Calculated properties

[GLLB-SC] Cd6TiO8 [Fm-3m], under an applied pressure of 2 GPa (remark: doubtful: the differences between the cells may be largely numerical noise or rounding): orientationally averaged effective hole mass (harmonic average) = 0.768 m0